{"formula": "Al2Se3", "sg": "Pna21", "case": "-1.6% uniaxial strain along [100]", "xc": "TPSSh", "computed VBM–CBM gap [eV]": 1.94, "experiment": "unstrained Al2Se3 (wurtzite, P63mc): band gap = 3.1 eV (298 K)"}
{"formula": "La2Cu2AlInGa4", "sg": "No. 25", "case": "+1.5% equibiaxial strain in (100)", "xc": "r2SCAN", "computed VBM–CBM gap [eV]": 0.00}